Calculated properties

Ag1 Co1 Fe1 Pb1 in F-43m, at 12 GPa by DFT (PBE) -> lattice parameter along the a axis 6.238 Å, volumetric mass density 11.76 g/cc, mean NN distance 2.701 Å, shortest Ag–neighbor distance in the first coordination shell 2.701 Å, longest Ag–X distance (X = first-shell neighbor) 2.701 Å, ΔV/V0 -9.307 %
N4 Ta1 V3 in R-3m, at 1.5 GPa by optB88-vdW -> N(E) within ~0.2 eV of EF 0.777 states/eV per atom